r²SCAN predicts that a substitutional nitrogen impurity (N_O) in amorphous InGaZnO4 prepared by melt quenching at 270 K/ps (O site originally coordinated by three Zn (1.89, 1.95, 2.10 Å) and one In (2.17 Å), EF at the CBM, referenced to ½N2 and ½O2) (remark: a learned potential made the glass; not checked against measurements, and a related check on crystals missed; a single hole may be bound too weakly; one site in one model) has a formation energy (charge 0) of 4.41 eV.

PBEsol on r²SCAN+rVV10 geometries predicts that a free-standing (100) film of 6 cation layers cut from antipolar orthorhombic (Pbca) ZrO2 (indexed on a 10.1 × 5.3 × 5.1 Å cell, with 4 H2O taken up on each face per 27 Å² cell) (remark: the same calculation in r2SCAN+rVV10 missed its lab check) has a surface energy (mean of both faces, relative to the crystal and free H2O at 0 K) of -1.04 J/m² and an energy change from the bare film (per H2O taken up, negative if favorable) of -1.157 eV.

r²SCAN+rVV10//rev-vdW-DF2 gives the surface reaction Al(N(CH3)2)Cl(ads) → AlCl(ads) + N(CH3)2(ads) on Al-terminated γ-TiAl(110) (remark: the same calculation in rev-vdW-DF2 missed its lab check; the slab's lower magnetic state isn't used) an activation barrier from the adsorbed reactant of 1.00 eV.

detailed balance with unit sticking on r²SCAN+rVV10//rev-vdW-DF2 predicts that SiF3CH3 adsorbed on Si-terminated tetragonal MoSi2(112) (remark: the same calculation in rev-vdW-DF2 missed its lab check on binding energies) has a log10 of the desorption rate constant in s⁻¹ (200 °C) of 12.4, a log10 of the desorption rate constant in s⁻¹ (300 °C) of 12.8 and a log10 of the desorption rate constant in s⁻¹ (400 °C) of 13.1.

PW6B95-D3(BJ)//ωB97X-D3(BJ) gives the gas-phase addition pathway from MoO2I2 + BH3 to MoH(O)(BH2O)I2 (remark: not checked against measurements; one step's saddle wasn't found in DFT) a transition-state enthalpy at 298 K (relative to the separated reactants, singlet path, step 2 of 2) of -68.8 kJ/mol.

HSE06-D3(BJ)//r²SCAN+rVV10 predicts that the reaction O-[C3H9Si]* + MoO2Cl2 → O-MoOCl2(O[C3H9Si])* at a full inhibitor layer of (dimethylamino)trimethylsilane (bound by SiMe3(NMe2) + H* → SiC3H9* + C2H7N; 3.9 per nm²) on amorphous Ta2O5 with 4.7×10¹⁴ OH/cm² (slab cell with a surface area of 1.27 nm²) (remark: not checked against measurements; one patch of a glass that a learned potential made; the slab has a lower form) has a transition-state energy (relative to the separated reactants) of 1.78 eV, an activation barrier (from the adsorbed state) of 2.32 eV and a reaction energy (from the separated reactants to the adsorbed products) of 0.26 eV.

HSE06 gives interstitial H next to an Al vacancy in AlN (charge 0, spin 1, about Cs symmetry, nucleus: Al with 4 N at 1.84 to 1.92 Å, 4.55 Å from the atom with the most spin) (remark: the isotropic part lacks core polarization) a principal ²⁷Al hyperfine value (smallest in size) of -3.17 MHz, a principal ²⁷Al hyperfine value (middle in size) of -4.68 MHz and a principal ²⁷Al hyperfine value (largest in size) of -4.68 MHz.

HSE06-D3(BJ)//r²SCAN+rVV10 predicts that the etch step (*N)3Si(NH2) + H2O(g) → (*N)2Si(NH2)(OH) + *NH (H2O breaking the Si-N back bond) on amorphous Si3N4 substrate covered with NH2 at 4.3 per nm² and NH at 4.3 per nm² (reacting Si initially has N nearest neighbors at 1.73, 1.73, 1.79 and 1.79 Å and loses its bond to the one at 1.79 Å, 1.16 nm² cell) (remark: one patch of a glass that a learned potential made; one site of one small amorphous model; the surface is metastable, as it has a lower form) has a theoretical gap of the thin slab with its surface states (before the step) of 4.34 eV, a highest occupied level of the slab (before the step, relative to vacuum) of -5.17 eV, a lowest unoccupied level of the slab (before the step, relative to vacuum) of -0.83 eV and a theoretical gap of the thin slab with its surface states (at the transition state) of 4.44 eV.

rev-vdW-DF2//r²SCAN+rVV10 gives N-covered Ge(100) at 1.6 N atoms/nm², starting from the clean p(2×2) buckled-dimer surface (A = 1.28 nm² per surface cell) (remark: a rebuilt layer, which a real surface needn't reach; r2SCAN+rVV10 missed its lab check on level shifts) a shift of the vacuum level from the unmodified surface (against the potential deep in the slab) of -0.01 eV.

r²SCAN+rVV10 predicts that a single adsorbed silver atom on bare (0001)-oriented theta-TaN terminated by its tantalum plane (unreacted with the surface) (remark: this method missed its lab check; the program warned about an electronic state; the slab's magnetism may be an artefact) has a binding energy against the free atom (positive if bound) of 3.48 eV.

PBEsol at r²SCAN's lattice predicts that C on Si's site next to P on Si's site in 4H-SiC (space group P63mc) (4H polytype, charge +1, C1 symmetry) has a mean distance from C to 4 C neighbours (for the defect's C) of 1.664 Å and a mean distance from P to 4 C neighbours (for the defect's P) of 1.836 Å.

rev-vdW-DF2 gives a coherent epitaxial V film on Ir(110) (remark: the same calculation in r2SCAN+rVV10 missed its lab check on wetting; the program warned about an electronic state) a binding energy per atom of the first monolayer against free atoms (positive if bound) of 6.65 eV.